Relaxed structures from a DFT study of interstitial O near the interface of amorphous Al2O3 on amorphous In3GaZn2O8

They can include metastable forms and reference structures, such as a clean host or a free molecule. Learned potentials proposed many of the starting structures, and made any amorphous part.

A periodic cell (Al52Ga10In30O159Zn20), relaxed in r2SCAN:
271
Lattice="11 0 0 0 11 0 0 0 26.1985" pbc="T T T"
O 7.524 9.445 0.248
O 0.366 10.13 0.189
In 8.303 3.499 0.3
In 2.535 3.765 0.595
O 5.571 7.11 0.606
Zn 6.887 0.2 0.828
Zn 3.547 0.39 0.764
O 9.261 5.185 0.972
O 5.949 3.17 1.149
Ga 5.735 5.221 1.051
In 3.495 7.455 1.089
In 9.388 9.146 1.113
O 1.346 7.774 1.171
O 3.852 5.215 1.413
In 0.112 6.067 1.417
Zn 0.037 2.498 1.565
O 9.171 2.272 1.706
O 3.279 9.71 1.712
O 3.283 2.081 1.901
Zn 1.341 9.753 1.944
O 1.034 4.03 2.264
O 9.426 7.507 2.43
O 5.839 0.117 2.458
O 0.857 0.856 2.54
O 8.84 10.564 2.572
Zn 8.468 5.72 2.665
In 5.313 2.134 2.813
O 6.54 5.621 2.753
O 3.967 7.289 3.15
Zn 4.114 5.206 3.407
Ga 10.332 0.16 3.472
Ga 2.328 1.599 3.457
Zn 8.853 2.775 3.519
In 4.312 9.517 3.53
O 0.582 6.564 3.621
O 0.23 9.492 3.611
O 7.154 1.998 3.945
O 9.443 4.544 4.013
Ga 10.186 7.766 4.13
O 3.573 0.449 4.246
O 4.706 3.557 4.217
O 6.163 8.951 4.213
In 7.272 10.731 4.169
In 0.651 4.486 4.31
Zn 2.337 7.174 4.27
In 6.427 6.909 4.546
O 10.027 1.539 4.599
O 2.666 5.343 4.832
O 1.771 2.632 4.88
O 8.54 7.167 5.047
O 2.974 8.789 5.174
Zn 1.19 9.529 5.342
In 6.325 2.916 5.639
O 8.826 10.189 5.601
O 6.857 5.027 5.685
O 10.849 8.153 5.899
O 6.347 0.533 5.993
Zn 4.309 0.56 6.03
In 8.967 5.046 6.061
In 3.16 3.935 6.188
O 0.118 4.894 6.306
O 5.2 6.994 6.274
In 9.159 1.078 6.467
Zn 1.191 1.643 6.506
O 4.52 2.421 6.627
O 8.15 2.993 6.762
O 1.217 10.714 6.817
In 8.876 8.444 6.869
Zn 0.419 6.625 7.053
In 3.932 8.345 7.08
Zn 5.877 5.526 7.315
O 10.628 1.982 7.526
O 4.301 10.38 7.606
O 2.122 2.899 7.737
O 9.393 6.469 7.675
O 1.841 7.852 7.787
In 6.436 10.802 8.007
O 4.209 4.761 8.098
O 7.212 8.796 8.088
Ga 0.968 9.538 8.18
O 8.368 0.593 8.384
In 3.994 2.603 8.715
O 10.209 9.242 8.791
O 5.949 1.771 8.914
In 7.806 2.783 8.868
O 6.883 4.848 8.908
In 0.361 3.035 9.093
O 4.404 8.132 9.224
Zn 8.685 5.625 9.268
Zn 2.455 7.58 9.704
O 9.453 3.861 9.787
O 1.829 9.745 9.806
In 3.951 10.181 9.87
O 3.248 1.156 10.045
In 6.632 8.261 10.042
In 9.315 0.048 10.146
In 4.981 5.201 10.059
O 6.058 10.311 10.206
Ga 10.257 8.082 10.305
O 10.836 1.39 10.428
O 1.789 3.744 10.405
O 0.691 6.989 10.395
O 8.608 7.225 10.436
Zn 1.485 0.477 10.697
O 4.626 3.286 10.753
Zn 5.949 1.582 10.909
O 7.949 1.605 10.872
O 3.35 6.35 10.987
O 6.123 6.518 11.182
O 9.967 9.498 11.546
Ga 2.991 2.773 11.586
In 1.572 5.432 11.636
In 9.179 2.861 11.915
O 3.71 9.521 12.006
Zn 8.059 6.307 12.138
In 4.566 7.492 12.307
O 2.076 1.333 12.36
O 10.854 3.908 12.62
O 7.944 4.459 12.59
O 10.705 5.412 12.613
O 6.286 8.669 12.6
O 5.251 1.271 12.682
O 2.796 4.154 12.835
Zn 5.453 10.39 12.815
O 9.992 1.361 13.299
Ga 9.955 8.883 13.318
O 8.678 7.545 13.515
In 2.42 9.349 13.624
Ga 0.813 1.353 13.654
O 0.622 8.138 13.739
O 3.42 7.465 13.987
Ga 5.836 2.074 14.205
O 5.64 3.918 14.217
Al 7.508 4.197 14.286
Zn 3.805 4.555 14.328
Al 0.044 4.22 14.379
O 7.663 2.393 14.459
O 1.234 10.802 14.54
In 7.129 8.532 14.557
O 6.306 10.457 14.66
O 0.847 2.733 14.839
O 9.406 9.873 14.815
O 1.238 5.382 14.872
O 9.425 4.481 15.04
Al 0.768 7.046 15.141
In 9.108 1.054 15.231
O 7.249 5.662 15.368
O 3.127 9.417 15.659
O 5.189 1.58 15.917
O 3.99 5.771 15.884
O 10.17 7.208 15.925
Al 3.663 7.661 15.87
O 5.611 7.667 15.9
Al 8.928 5.919 15.995
Al 1.809 10.454 16.248
Al 6.084 0.066 16.276
O 2.912 3.504 16.314
Al 9.725 8.93 16.331
Al 5.717 5.827 16.383
O 1.956 7.121 16.412
Al 2.227 5.218 16.527
Al 1.178 2.581 16.614
O 8.036 8.461 16.621
O 7.77 0.373 16.784
O 10.301 1.972 16.779
O 2.023 1.064 16.869
O 0.264 9.673 16.933
Al 4.446 2.867 16.955
O 0.482 4.227 17.139
O 5.667 4.164 17.224
O 5.467 9.848 17.386
Al 9.714 3.521 17.468
Al 6.485 8.261 17.479
O 8.824 5.109 17.563
O 7.96 2.841 17.865
O 3.942 7.745 17.881
O 6.577 6.394 17.954
Al 7.197 4.422 18.125
O 2.564 10.191 18.215
O 2.454 5.295 18.328
Al 7.871 1.178 18.354
O 4.152 1.981 18.44
Al 4.087 9.397 18.372
Al 2.492 1.067 18.708
Al 0.803 9.575 18.672
O 1.369 2.521 18.759
Al 2.677 6.942 18.833
Al 1.065 4.357 19.03
O 6.429 0.568 19.199
O 1.293 7.963 19.174
O 6.787 8.546 19.24
O 10.104 3.441 19.27
O 10.116 9.062 19.278
O 9.279 0.831 19.381
Al 10.832 1.812 19.537
O 10.987 5.708 19.505
O 0.762 0.174 19.554
Al 7.17 6.812 19.674
Al 5.016 1.519 19.947
O 7.437 4.726 19.881
Al 10.629 7.409 19.922
Al 9.375 5.016 20.006
O 8.875 6.795 20.042
O 4.502 9.367 20.157
Al 6.348 9.977 20.317
Al 9.437 10.31 20.283
O 3.31 0.85 20.402
O 3.409 6.764 20.458
O 1.843 4.262 20.823
O 5.845 2.833 20.927
O 5.895 6.399 20.86
O 7.936 10.179 21.108
O 0.413 1.885 21.267
Al 6.07 4.647 21.288
Al 4.772 7.756 21.256
O 5.518 0.358 21.422
Al 0.918 0.174 21.462
Al 2.914 5.482 21.548
Al 3.749 10.46 21.508
O 0.091 7.428 21.642
O 2.037 9.808 21.558
O 9.718 4.676 21.728
O 10.381 10.385 21.749
Al 1.372 3.083 22.049
O 6.123 8.76 21.967
O 4.325 4.574 22.167
Al 6.393 1.707 22.25
Al 1.664 8.135 22.382
Al 0.11 5.754 22.54
O 3.597 8.248 22.563
O 8.089 2.135 22.682
O 1.894 6.296 22.726
Al 7.53 9.479 22.673
O 7.118 4.769 22.805
Al 8.676 3.865 22.898
O 2.76 2.389 22.958
O 0.67 4.056 23.279
O 3.922 10.876 23.331
O 0.973 0.41 23.446
Al 10.442 9.971 23.447
Al 4.104 3.411 23.495
O 8.974 8.847 23.485
O 7.004 10.96 23.647
O 5.543 2.37 23.673
Al 2.607 0.874 23.883
O 0.732 8.784 23.871
O 10.134 5.949 24
O 4.991 6.384 24.075
Al 8.319 1.2 24.225
Al 6.538 5.703 24.224
Al 4.108 7.842 24.19
Al 5.348 10.729 24.38
O 9.262 3.505 24.54
Al 9.287 7.363 24.484
O 9.773 0.275 24.567
O 7.565 7.05 24.824
O 5.352 9.024 24.813
Al 10.96 4.101 24.881
Al 0.459 0.708 25.348
O 3.983 3.398 25.274
O 2.796 8.026 25.339
O 2.287 0.772 25.569
O 7.417 1.742 25.649
Al 5.649 2.579 25.594
O 6.565 4.548 25.564
Al 1.006 8.442 25.641
O 5.142 0.737 25.829
O 0.328 2.455 25.796
Al 6.54 8.152 25.812
O 10.234 7.844 25.881
O 1.041 5.032 25.959

A periodic cell (Al52Ga10In30O159Zn20, charge -2), relaxed in r2SCAN:
271
Lattice="11 0 0 0 11 0 0 0 26.1985" pbc="T T T"
O 7.513 9.433 0.247
O 0.38 10.127 0.186
In 8.301 3.496 0.296
In 2.517 3.73 0.596
O 5.561 7.098 0.615
Zn 6.893 0.193 0.84
Zn 3.558 0.363 0.769
O 9.254 5.179 0.977
O 5.931 3.151 1.147
Ga 5.719 5.202 1.056
In 3.479 7.432 1.087
In 9.37 9.125 1.132
O 1.329 7.758 1.172
O 3.834 5.192 1.401
In 0.107 6.042 1.441
Zn 0.018 2.473 1.58
O 9.149 2.262 1.706
O 3.268 9.687 1.714
O 3.267 2.053 1.901
Zn 1.329 9.739 1.953
O 1.016 4.006 2.268
O 5.825 0.104 2.447
O 9.385 7.489 2.441
O 0.839 0.83 2.545
O 8.819 10.554 2.567
O 6.524 5.594 2.747
Zn 8.452 5.688 2.682
In 5.299 2.115 2.817
O 3.922 7.254 3.146
Zn 4.076 5.18 3.403
Ga 10.315 0.123 3.486
Ga 2.319 1.564 3.463
Zn 8.822 2.74 3.531
In 4.276 9.472 3.55
O 0.535 6.525 3.614
O 0.208 9.46 3.605
O 7.122 1.968 3.955
O 9.411 4.509 4.021
Ga 10.129 7.724 4.15
O 3.569 0.414 4.246
O 4.679 3.539 4.207
O 6.147 8.909 4.161
In 7.25 10.694 4.187
In 0.616 4.445 4.327
Zn 2.286 7.136 4.272
O 9.984 1.5 4.598
In 6.405 6.869 4.558
O 2.627 5.306 4.819
O 1.744 2.596 4.867
O 8.495 7.126 5.059
O 2.93 8.742 5.17
Zn 1.137 9.464 5.365
O 8.809 10.134 5.607
In 6.304 2.88 5.661
O 6.82 4.986 5.679
O 10.793 8.101 5.887
Zn 4.325 0.492 6.04
O 6.361 0.473 6.016
In 8.924 4.994 6.095
In 3.152 3.908 6.184
O 0.073 4.864 6.309
O 5.192 6.982 6.277
In 9.134 1.034 6.485
Zn 1.183 1.593 6.507
O 4.499 2.365 6.594
O 8.129 2.956 6.755
O 1.189 10.669 6.819
In 8.836 8.405 6.932
Zn 0.332 6.582 7.106
In 3.849 8.263 7.103
Zn 5.887 5.532 7.346
O 10.611 1.987 7.481
O 4.321 10.291 7.57
O 2.118 2.852 7.7
O 9.323 6.416 7.696
O 1.739 7.801 7.762
O 4.174 4.728 8.023
In 6.431 10.71 8.062
Ga 0.927 9.499 8.191
O 7.236 8.721 8.256
O 8.355 0.551 8.385
In 3.989 2.539 8.691
O 10.164 9.178 8.744
O 5.953 1.721 8.886
In 7.784 2.792 8.882
O 6.846 4.808 8.898
In 0.364 3.04 9.062
O 4.17 8.046 9.194
Zn 8.601 5.622 9.352
O 9.468 3.864 9.733
Zn 2.303 7.475 9.73
O 1.741 9.674 9.833
In 3.918 10.066 9.849
O 3.253 1.036 9.923
In 4.758 5.231 10.019
In 9.301 0.086 10.158
O 6.033 10.27 10.23
O 10.869 1.37 10.344
O 1.844 3.762 10.313
O 0.537 6.828 10.327
Ga 10.245 8.084 10.303
In 6.81 8.257 10.345
O 8.673 7.135 10.604
Zn 1.509 0.461 10.658
O 4.597 3.255 10.681
Zn 5.947 1.572 10.885
O 7.964 1.667 10.857
O 3.133 6.291 11.064
O 5.905 6.528 11.056
O 9.957 9.55 11.481
Ga 2.975 2.811 11.565
In 1.322 5.296 11.736
In 9.31 2.848 11.906
O 3.722 9.553 11.985
O 2.129 1.321 12.299
In 4.461 7.47 12.251
O 0.113 3.572 12.518
Zn 9.04 6.219 12.473
O 6.266 8.639 12.541
O 8.16 4.519 12.604
O 5.31 1.28 12.674
O 2.854 4.144 12.819
Zn 5.47 10.388 12.769
O 9.959 1.182 13.228
O 10.899 6.011 13.208
Ga 10.035 9.145 13.326
Ga 0.777 1.521 13.516
O 8.751 7.816 13.494
In 2.485 9.524 13.651
O 0.692 8.433 13.751
O 3.436 7.59 13.987
Ga 5.882 2.126 14.178
O 5.7 3.969 14.176
Al 0.062 4.308 14.164
Al 7.588 4.232 14.262
Zn 3.808 4.558 14.334
O 1.314 0.01 14.53
O 7.706 2.423 14.458
In 7.115 8.504 14.519
O 6.287 10.42 14.633
O 0.713 2.755 14.845
Al 0.745 6.929 14.781
O 1.383 5.243 14.899
O 9.473 9.983 14.887
O 9.467 4.47 15.045
In 9.182 1.1 15.234
O 7.306 5.71 15.352
O 3.145 9.515 15.718
O 10.223 7.19 15.817
Al 3.602 7.709 15.841
O 5.203 1.606 15.882
O 4.02 5.814 15.863
O 5.636 7.705 15.908
Al 9 5.918 15.992
Al 6.092 0.079 16.23
O 1.9 7.149 16.224
Al 1.777 10.545 16.211
O 2.927 3.524 16.317
Al 5.743 5.87 16.345
Al 9.809 8.897 16.275
Al 1.169 2.63 16.548
Al 2.242 5.285 16.487
O 8.105 8.467 16.618
O 7.753 0.422 16.76
O 2.003 1.123 16.924
O 10.304 1.963 16.855
Al 4.465 2.892 16.932
O 0.293 9.713 16.946
O 0.482 4.216 17.205
O 5.685 4.197 17.193
O 5.503 9.877 17.389
Al 9.73 3.537 17.477
Al 6.55 8.299 17.454
O 8.848 5.138 17.577
O 7.957 2.875 17.871
O 3.887 7.783 17.852
O 6.591 6.417 17.951
Al 7.206 4.46 18.105
Al 7.88 1.203 18.328
O 2.452 5.347 18.303
Al 4.088 9.433 18.327
O 2.581 10.26 18.295
O 4.183 2.019 18.434
Al 2.511 1.126 18.716
Al 0.821 9.61 18.67
Al 2.679 6.974 18.845
O 1.392 2.549 18.881
Al 1.083 4.377 19.012
O 6.447 0.594 19.209
O 1.299 7.989 19.183
O 6.805 8.564 19.235
O 10.078 3.454 19.298
O 10.128 9.075 19.291
O 9.262 0.857 19.395
Al 10.828 1.838 19.549
O 0.003 5.721 19.531
O 0.721 0.182 19.599
Al 7.18 6.829 19.662
Al 5.037 1.547 19.935
O 7.432 4.753 19.877
Al 10.638 7.428 19.921
Al 9.384 5.029 20.003
O 8.883 6.808 20.052
O 4.518 9.39 20.147
Al 6.363 10.006 20.291
Al 9.456 10.334 20.277
O 3.335 0.901 20.415
O 3.418 6.784 20.463
O 1.856 4.3 20.845
O 5.855 2.858 20.931
O 5.903 6.425 20.862
O 7.948 10.179 21.102
Al 4.779 7.789 21.244
O 0.386 1.899 21.311
Al 6.083 4.673 21.277
O 5.536 0.376 21.427
Al 0.901 0.189 21.471
Al 3.76 10.498 21.487
Al 2.927 5.509 21.563
O 0.103 7.445 21.647
O 2.049 9.841 21.578
O 9.716 4.696 21.74
O 10.371 10.393 21.774
Al 1.377 3.101 22.042
O 6.122 8.771 21.984
Al 6.395 1.732 22.243
O 4.335 4.591 22.176
Al 1.671 8.154 22.385
Al 0.12 5.768 22.536
O 3.6 8.248 22.566
O 8.091 2.136 22.698
O 1.903 6.316 22.743
Al 7.539 9.48 22.659
O 7.12 4.775 22.808
Al 8.681 3.868 22.9
O 2.759 2.396 22.961
O 0.681 4.07 23.284
O 3.929 10.885 23.327
O 0.971 0.411 23.476
Al 4.105 3.417 23.492
O 8.972 8.844 23.49
Al 10.44 9.971 23.462
O 5.546 2.377 23.673
O 7.012 10.941 23.659
Al 2.612 0.878 23.885
O 0.732 8.787 23.88
O 10.155 5.968 24.007
O 4.986 6.377 24.101
Al 8.308 1.177 24.227
Al 6.533 5.696 24.23
Al 4.098 7.835 24.191
Al 5.351 10.716 24.373
O 9.267 3.532 24.545
Al 9.282 7.365 24.488
O 9.768 0.272 24.583
O 7.561 7.042 24.83
O 5.337 9.016 24.824
Al 10.964 4.118 24.881
O 3.978 3.391 25.272
O 2.787 8.017 25.343
Al 0.469 0.707 25.351
O 2.302 0.785 25.576
O 7.416 1.739 25.647
Al 5.642 2.566 25.593
O 6.561 4.539 25.569
Al 0.996 8.439 25.649
O 5.144 0.726 25.821
O 0.331 2.457 25.804
Al 6.526 8.141 25.817
O 10.219 7.855 25.886
O 1.042 5.031 25.971

A periodic cell (Al52Ga10In30O159Zn20, charge -2), relaxed in r2SCAN:
271
Lattice="11 0 0 0 11 0 0 0 26.1985" pbc="T T T"
O 0.351 10.142 0.208
In 8.281 3.546 0.302
O 7.505 9.475 0.264
In 2.52 3.766 0.623
O 5.541 7.147 0.608
Zn 6.862 0.229 0.826
Zn 3.54 0.386 0.78
O 9.232 5.215 1.001
O 5.926 3.21 1.143
Ga 5.718 5.261 1.058
In 3.462 7.471 1.107
In 9.37 9.148 1.118
O 1.313 7.785 1.173
O 3.834 5.229 1.422
In 0.09 6.076 1.429
Zn 0.005 2.481 1.606
O 9.133 2.295 1.702
O 3.269 9.709 1.738
O 3.277 2.07 1.932
Zn 1.33 9.756 1.962
O 1.021 4.016 2.267
O 9.427 7.52 2.448
O 5.82 0.133 2.459
O 0.841 0.845 2.551
O 8.842 10.559 2.583
Zn 8.46 5.728 2.711
In 5.327 2.152 2.806
O 6.525 5.643 2.757
O 3.909 7.285 3.165
Zn 4.112 5.203 3.428
Ga 10.329 0.125 3.506
Ga 2.319 1.57 3.486
Zn 8.833 2.758 3.534
O 0.568 6.542 3.626
O 0.251 9.48 3.65
In 4.273 9.472 3.585
O 7.143 1.977 3.963
O 9.435 4.525 4.022
O 4.715 3.55 4.214
Ga 10.184 7.755 4.16
O 6.161 8.912 4.156
In 7.258 10.706 4.176
O 3.48 0.36 4.3
In 0.651 4.456 4.318
Zn 2.306 7.143 4.324
O 10.023 1.531 4.592
In 6.446 6.891 4.591
O 2.667 5.309 4.846
O 1.762 2.606 4.902
O 8.547 7.155 5.062
O 2.961 8.723 5.26
Zn 1.198 9.516 5.4
O 8.835 10.162 5.592
In 6.297 2.873 5.666
O 6.863 4.997 5.69
O 10.86 8.124 5.923
O 6.282 0.444 5.965
Zn 4.27 0.498 6.072
In 8.973 4.978 6.093
In 3.139 3.928 6.249
O 0.128 4.882 6.291
O 5.205 6.963 6.298
In 9.227 1.049 6.484
Zn 1.196 1.623 6.566
O 4.487 2.376 6.613
O 8.133 2.936 6.734
In 8.886 8.422 6.921
O 1.14 10.679 6.896
Zn 0.394 6.586 7.092
In 3.908 8.236 7.185
Zn 5.905 5.502 7.346
O 10.62 2.121 7.487
O 4.286 10.285 7.633
O 9.383 6.422 7.672
O 2.149 2.845 7.773
O 1.824 7.744 7.884
In 6.447 10.742 7.994
O 4.208 4.737 8.084
O 7.204 8.729 8.14
Ga 0.963 9.457 8.242
O 8.41 0.468 8.325
In 4.021 2.551 8.746
O 5.996 1.711 8.821
O 10.217 9.082 8.804
In 7.842 2.767 8.854
O 6.882 4.824 8.913
In 0.415 2.991 9.194
Zn 8.698 5.578 9.29
O 4.405 8.026 9.319
O 9.491 3.844 9.716
Zn 2.327 7.438 9.855
O 1.839 9.614 9.857
In 3.965 10.085 9.882
In 9.322 0.003 10.122
O 3.316 1.061 10.07
In 4.93 5.163 10.086
In 6.66 8.24 10.154
O 6.076 10.317 10.203
O 10.934 1.211 10.25
O 1.979 3.563 10.446
Ga 10.241 7.975 10.376
O 8.575 7.145 10.482
O 0.598 6.801 10.61
Zn 1.535 0.379 10.745
O 8.025 1.625 10.738
O 4.785 3.204 10.689
Zn 6.055 1.467 10.881
O 3.269 6.215 11.078
O 6.088 6.44 11.235
O 9.91 9.471 11.5
Ga 3.274 2.487 11.679
In 1.565 5.09 11.863
O 3.703 9.509 11.997
In 9.128 2.783 12.068
Zn 7.991 6.237 12.202
In 4.512 7.467 12.274
O 2.089 1.194 12.397
O 10.87 3.87 12.468
O 6.281 8.67 12.492
O 4.939 1.294 12.556
O 7.964 4.422 12.726
Zn 5.415 10.402 12.793
O 3.072 3.885 12.894
O 10.073 1.216 13.227
Ga 9.93 8.969 13.297
O 7.516 1.686 13.482
O 8.68 7.594 13.456
Ga 0.831 1.43 13.678
O 0.617 8.325 13.711
In 2.438 9.461 13.651
Ga 5.833 2.071 14.003
O 1.139 5.605 13.993
O 3.485 7.588 13.997
Al 0.007 4.277 14.175
O 5.863 3.857 14.389
Zn 3.953 4.412 14.424
Al 7.731 4.243 14.5
In 7.093 8.442 14.512
O 6.191 10.315 14.633
O 1.288 10.905 14.603
O 9.586 5.039 14.793
O 9.348 9.909 14.802
O 0.722 2.817 14.883
Al 0.759 7.027 14.934
In 8.824 1.03 14.955
O 7.294 5.812 15.382
O 8.504 3.012 15.624
O 3.093 9.416 15.722
O 5.243 1.567 15.796
Al 3.661 7.666 15.842
O 4.088 5.801 15.867
O 10.282 7.336 15.928
O 5.628 7.718 15.948
Al 8.982 6.112 16.035
Al 6.038 0.032 16.207
O 3.086 3.54 16.209
O 1.966 6.921 16.192
Al 9.774 9.009 16.305
Al 1.837 10.544 16.274
Al 5.786 5.881 16.396
Al 1.173 2.67 16.643
O 8.107 8.413 16.638
O 7.709 0.377 16.746
Al 2.431 5.205 16.659
O 2.107 1.171 16.846
Al 4.583 2.854 16.878
O 0.285 9.767 16.935
O 0.778 4.417 16.981
O 10.504 1.974 17.217
O 5.707 4.214 17.225
Al 9.339 3.324 17.257
O 5.481 9.859 17.398
O 8.773 5.059 17.483
Al 6.543 8.303 17.495
O 3.867 7.773 17.875
O 6.579 6.443 17.998
O 7.8 2.806 18.148
Al 7.167 4.459 18.189
O 2.597 10.276 18.211
Al 7.799 1.104 18.36
O 4.256 2.009 18.386
O 2.58 5.335 18.436
Al 4.085 9.422 18.359
Al 0.818 9.639 18.644
Al 2.557 1.172 18.66
O 1.492 2.65 18.742
Al 1.034 4.426 18.931
Al 2.698 6.985 18.931
O 10.132 3.554 19.144
O 6.392 0.514 19.236
Al 10.798 1.867 19.162
O 1.322 8.035 19.156
O 9.238 0.818 19.342
O 6.805 8.583 19.27
O 10.139 9.116 19.284
O 0.766 0.259 19.444
O 0.013 5.804 19.419
Al 7.18 6.841 19.71
Al 5.044 1.559 19.933
O 7.425 4.824 19.921
Al 9.428 5.048 19.933
Al 10.645 7.469 19.896
O 8.9 6.835 20.017
O 4.493 9.4 20.174
Al 6.335 9.997 20.349
Al 9.417 10.351 20.276
O 3.338 0.925 20.366
O 3.39 6.84 20.554
O 5.848 2.884 20.93
O 1.775 4.384 20.872
O 5.883 6.464 20.903
O 7.931 10.218 21.132
O 0.397 1.946 21.152
Al 0.889 0.265 21.292
Al 6.069 4.703 21.305
Al 4.763 7.819 21.31
O 5.508 0.411 21.456
Al 3.738 10.546 21.495
Al 2.889 5.53 21.611
O 0.136 7.463 21.61
O 2.019 9.919 21.551
O 9.743 4.707 21.678
O 10.396 10.448 21.717
Al 1.306 3.122 21.999
O 6.114 8.819 22.011
O 4.311 4.606 22.194
Al 6.389 1.768 22.256
Al 1.658 8.198 22.389
Al 0.116 5.787 22.526
O 3.568 8.343 22.595
O 8.079 2.2 22.703
Al 7.53 9.543 22.698
O 7.126 4.823 22.818
O 1.889 6.356 22.806
O 2.704 2.417 22.946
Al 8.707 3.941 22.891
O 0.641 4.072 23.29
O 3.889 10.938 23.334
Al 10.475 10.081 23.426
O 0.899 0.458 23.513
Al 4.059 3.419 23.49
O 8.991 8.93 23.478
O 6.99 0.011 23.672
O 5.517 2.405 23.679
Al 2.547 0.902 23.878
O 10.055 6.015 23.916
O 0.721 8.839 23.871
O 4.989 6.464 24.058
Al 8.305 1.258 24.237
Al 6.528 5.763 24.222
Al 4.079 7.903 24.21
Al 9.27 7.435 24.449
Al 5.319 10.788 24.372
O 9.733 0.315 24.606
O 9.264 3.542 24.552
O 7.545 7.125 24.813
O 5.314 9.089 24.841
Al 10.979 4.047 24.903
O 3.95 3.424 25.275
Al 0.442 0.716 25.375
O 2.771 8.057 25.361
O 2.283 0.788 25.582
Al 5.622 2.613 25.593
O 6.546 4.613 25.569
Al 0.978 8.467 25.64
O 7.389 1.799 25.652
O 5.127 0.776 25.84
O 0.323 2.457 25.834
Al 6.507 8.199 25.816
O 10.214 7.862 25.869
O 1.013 5.034 25.969
